Simulation summary

Formula; Symmetry; Functional; Remark; Formation energy from the elements [eV/atom]
ordered Mg0.4Cd0.6O; Imm2; DFT (PBEsol); -; -1.7
CrTlSe2O8; C2/m; PBE+U; -; -1.4
Ag3SBr (silver sulfobromide); R3; DFT (PBEsol); -; -0.2
K4SnO4 (potassium orthostannate); P-1; MACE-MPA-0 (machine-learned potential); -; -1.7
HfZrPbBaO6; Pmm2; DFT (PBE); -; -3.1
SnTiZn; P6_3/mmc; RPBE; doubtful: it includes the strain energy of another functional's geometry; -0.1
GeSn5N8; Pm; optB88-vdW; -; 0.2
Sc2YN3; P-3m1; PW91; -; -2.1
Co2CaO4; Pmmn; DFT-LDA; doubtful: it includes the strain energy of another functional's geometry; -1.9
Pd9PtFeMn; P3m1; LAK; doubtful: it includes the strain energy of another functional's geometry; -0.2
Ti6BiSb; P-6m2; rSCAN; doubtful: it includes the strain energy of another functional's geometry; -0.2
GaTlPAs; Pmm2; PET-OMat-S (machine-learned potential); -; -0.1